Computed values

Crystal, Method, Valence offset (film less substrate) [eV], Conduction offset (film less substrate) [eV]
Pm-3m BaSnO3(100) on Pna21 BiInO3(110), r2SCAN+rVV10 with HSE06 band edges, -1.22, -2.47
Fm-3m MgO(100) on P-3m1 CaCd2Sb2(10-11), r2SCAN+rVV10 with HSE06 band edges, -3.34, 2.77
half-Heusler LiZnN (110)/cubic In2O3 (110) interface, r2SCAN+rVV10 with HSE06 band edges, 1.86, 1.15
SiO2 (100) (I-42d)/cubic MgS (100) interface, r2SCAN+rVV10 with HSE06 band edges, -3.06, 0.930